Simulation summary

- RaCd2Sb2 (P-3m1): r2SCAN formation energy from the elements -0.6 eV per atom